{"compound": "Ca2OsInO6", "space_group": "P21/c", "system": "neutral Ca vacancy, 40-atom cell", "method": "CAM-B3LYP", "remark": "not the ground state; doubtful", "calculated largest eigenvalue gap in the neighborhood of the Fermi level [eV]": 3.224}
{"compound": "CrLaAs2", "space_group": "No. 166", "system": "(11-20) facet, 8.0 Å slab", "method": "DFT-r2SCAN", "mean density of states in a window of roughly ±0.2 eV centred on EF [states/eV per atom]": 0.302, "spin polarisation near the Fermi level [%]": 59.81, "largest atomic spin magnetic moment [μB]": 3.388}
{"compound": "Pd3CuZn2", "space_group": "P4/mmm", "method": "DFT-r2SCAN", "lattice parameter a [Å]": 3.044, "c [Å]": 8.880}
{"compound": "Mg5CdY8Ag2", "space_group": "I4/mmm", "method": "SG4", "remark": "doubtful: it includes the strain energy of another functional's geometry", "energy relative to the composition-weighted average of Mg3Y4Ag and Cd3Y4Ag in their P4/mmm forms [meV per atom]": 1.662}
{"compound": "Mn2FeGa", "space_group": "Fm-3m", "method": "DFT-PBEsol", "lattice parameter a [Å]": 5.771}
{"compound": "RhNb5", "space_group": "No. 10", "method": "DFT-HSE06", "mean density of states in a window of roughly ±0.4 eV centred on EF [states/eV per atom]": 0.652}
{"compound": "Zn4SSe2Te", "space_group": "Amm2", "system": "Hg substituting for Zn (next to 2 Se and 2 Te), 1 in 16", "method": "r2SCAN-L", "remark": "doubtful: it includes the strain energy of another functional's geometry", "substitution energy [eV]": 1.6}
{"compound": "RuMgCa2O6", "space_group": "No. 12", "system": "neutral Mg antisite on the Ru site (Mg(Ru)), 40 atoms/cell", "method": "DFT (LDA)", "mean density of states in a window of roughly ±0.4 eV centred on EF [states/eV per atom]": 0.451, "total magnetization of the cell [μB]": 0.001, "largest atomic spin magnetic moment [μB]": 0.001}
{"compound": "Rh2CrTe4", "space_group": "No. 12", "method": "DFT (LDA)", "mean density of states in a window of roughly ±0.2 eV centred on EF [states/eV per atom]": 0.711, "spin polarisation near the Fermi level [%]": -0.31, "largest atomic spin magnetic moment [μB]": 2.469}
{"compound": "NiFe5Mn", "space_group": "No. 160", "system": "Co substitutional on Fe (Co(Fe)) (site 4 of 5), 20% Co-doped", "method": "DFT-PBEsol", "mean density of states in a window of roughly ±0.4 eV centred on EF [states/eV per atom]": 1.386, "spin polarisation near the Fermi level [%]": -9.11, "total magnetization of the cell [μB]": 8.191, "largest atomic spin magnetic moment [μB]": 2.260}
{"compound": "GaCu2Ca2", "space_group": "No. 15", "method": "DFT (LDA)", "remark": "doubtful: it includes the strain energy of another functional's geometry", "enthalpy of formation [eV atom⁻¹]": -0.3}
{"compound": "Cu2Zr3Y", "space_group": "No. 99", "method": "BEEF-vdW", "mean density of states in a window of roughly ±0.4 eV centred on EF [states/eV per atom]": 0.881}
{"compound": "InAu6Mg", "space_group": "No. 187", "system": "neutral In self-interstitial (In(i)), 24 atoms/cell", "method": "DFT-HSE06", "mean density of states in a window of roughly ±0.4 eV centred on EF [states/eV per atom]": 0.209}
{"compound": "HfNi4Al3", "space_group": "R-3m", "system": "Pb substituting for Al (8-fold site), 1 in 12", "method": "DFT-HSE06", "mean density of states in a window of roughly ±0.4 eV centred on EF [states/eV per atom]": 0.368}
{"compound": "PbAl2La2Ge3", "space_group": "No. 156", "method": "DFT-r2SCAN", "mean density of states in a window of roughly ±0.4 eV centred on EF [states/eV per atom]": 0.529, "Hill shear modulus [GPa]": 17.70, "Young's modulus (Voigt–Reuss–Hill average) [GPa]": 48.41, "highest phonon frequency at q = 0 for the cell used in the calculation [cm⁻¹]": 290.1, "energy relative to the composition-weighted average of LaAlGe2 and LaAlPb2 in their P-3m1 forms [meV per atom]": 36.72, "Poisson's ratio (Hill)": 0.367}
{"compound": "SnPd6Sb2", "space_group": "No. 189", "system": "neutral missing Pd atom (v(Pd)) (12-fold site), 27-atom cell, chemical potentials of the pure elements", "method": "DFT-HSE06", "remark": "doubtful: it includes the strain energy of another functional's geometry", "E_form [eV]": 1.3}
{"compound": "Sc2PAs", "space_group": "No. 166", "system": "(11-20) facet, 5.6 Å slab", "method": "SCAN+rVV10", "calculated energy gap [eV]": 0.0}
{"compound": "Fe2K2Rb4O5", "space_group": "No. 8", "system": "neutral missing O atom (v(O)) (site 2 of 3), 26 atoms/cell", "method": "PBEsol+DMFT", "maximum long-time d-shell magnetic moment in the paramagnetic phase [μB]": 3.819, "max. instantaneous d moment [μB]": 3.880}
{"compound": "Bi4Ni2RbCs3", "space_group": "No. 38", "method": "DFT-r2SCAN", "Rb–neighbour distance averaged over the 2 closest atoms [Å]": 3.294}
{"compound": "BaZrO3", "space_group": "I4/mcm", "system": "Si substituting for O (4-fold site), 1 in 24", "method": "WC", "total magnetization of the cell [μB]": 2, "largest atomic spin magnetic moment [μB]": 0.555}
{"compound": "NbAu4", "space_group": "I4/mmm", "system": "(101) surface, 5.7 Å film", "method": "SOGGA", "mean density of states in a window of roughly ±0.2 eV centred on EF [states/eV per atom]": 0.509}
{"compound": "Al4RhLa2Ge2", "space_group": "No. 139", "system": "(100) facet, 8.5 Å slab", "method": "DFT-r2SCAN", "calculated energy gap [eV]": 0.0}
{"compound": "TaRb2F2Br4", "space_group": "No. 12", "system": "(110) facet, 11.9 Å slab", "method": "DFT-PBEsol", "surface energy γ [J/m²]": 0.1}
{"compound": "TiNbC", "space_group": "R3m", "system": "(11-20) surface, 4.6 Å film", "method": "optPBE-vdW", "remark": "doubtful: the k-mesh, or the interpolation on it, may be too coarse", "mean density of states in a window of roughly ±0.2 eV centred on EF [states/eV per atom]": 1.180}
{"compound": "Ga3CuAu4La2", "space_group": "No. 115", "system": "Ni substitutional on Au (Ni(Au)) (site 2 of 3), 1-in-16 replacement", "method": "DFT-r2SCAN", "mean density of states in a window of roughly ±0.4 eV centred on EF [states/eV per atom]": 0.540}
{"compound": "CuSbSe", "space_group": "No. 198", "system": "Sn substitutional on Sb (Sn(Sb)), 1-in-8 replacement", "method": "DFT-r2SCAN", "lattice parameter a [Å]": 6.300, "average distance from the impurity site to the 4 nearest atoms [Å]": 2.723, "lattice volume change on a per-atom basis [%]": -0.156}
{"compound": "FeCuSb", "space_group": "No. 160", "system": "Co substitutional on Cu (Co(Cu)) (8-fold site), 1-in-8 replacement", "method": "DFT-r2SCAN", "mean density of states in a window of roughly ±0.4 eV centred on EF [states/eV per atom]": 0.463, "spin polarisation near the Fermi level [%]": -19.63, "largest atomic spin magnetic moment [μB]": 3.092}
{"compound": "Rb2MgMnF6", "space_group": "P4/mmm", "system": "Zn substituting for Mg, 1 in 4", "method": "optB88-vdW", "remark": "not the ground state; doubtful: it includes the strain energy of another functional's geometry", "substitution energy [eV]": 3.7}
{"compound": "PdTaTiHf", "space_group": "No. 99", "method": "DFT-PBEsol", "remark": "without LO-TO splitting", "maximum zone-center phonon frequency (no LO-TO splitting) [cm⁻¹]": 245}
{"compound": "ScVO3", "space_group": "Pnma", "system": "(001) surface, 7.5 Å film", "method": "DFT-PBEsol", "largest atomic spin magnetic moment [μB]": 1.552}
{"compound": "Pd4WV", "space_group": "No. 123", "system": "(110) facet, 7.7 Å slab", "method": "N12", "remark": "doubtful: it includes the strain energy of another functional's geometry", "surface energy γ [J/m²]": 2.2}
{"compound": "YAP (yttrium orthoaluminate)", "method": "MACE-MPA-0+D3(BJ) (machine-learned potential)", "enthalpy of formation [eV atom⁻¹]": -3.6, "expt.": "formation enthalpy = -1813.4 kJ/mol (perovskite, 298 K)"}